Calculated properties

Within r2SCAN0, Ba24Sr11CuO36 in Pm is found to have a computed electronic band gap of 3.82 eV.
Within r2SCANh, Ba15MgTe8O40 in P1 is found to have a computed electronic band gap of 4.02 eV.
Bi8V7MoO32 in C2, no. 5 was studied in HSE, where its computed electronic band gap equals 1.38 eV.
Within HSE, Bi15Sc16TaS48 in R3, no. 146 is found to have a computed electronic band gap of 0.93 eV.
Tb2Se3 in Pnma was studied in r2SCAN+rVV10 (remark: 4f levels left out), where its computed electronic band gap equals 0.60 eV.
Within HSE, Rb2MoO4 in C2/m is found to have a computed electronic band gap of 5.97 eV.
Within r²SCAN, HfZrC in C2/m, no. 12 is found to have a computed electronic band gap of 0.00 eV.
Sr24HfSn3O32 in Pm-3m, no. 221 was studied in r2SCANh, where its computed electronic band gap equals 3.97 eV.
AgCdF6 in P-1, no. 2 was studied in r2SCAN+rVV10, where its computed electronic band gap equals 0.54 eV.
Within HSE, Ba(N3)2 in P21/m, no. 11 is found to have a computed electronic band gap of 5.09 eV.
Within HSE, (SeF6)11(TeF6) in P-3, no. 147 is found to have a computed electronic band gap of 6.49 eV.
Within r²SCAN, Tb5ZnS4 in I4/m, no. 87 (remark: 4f levels left out) is found to have a computed electronic band gap of 0.00 eV.